With HSE06, we obtain for an N dangling bond (backed by two Si) with added H near the interface of SiO2 on Si3N4 (3.7 Å into the amorphous Si3N4 from interface 2) (remark: one site in one model; shallow levels aren't counted; a lower structure may be missing) a stable charge across the gap of amorphous Si3N4 of 0.00 e.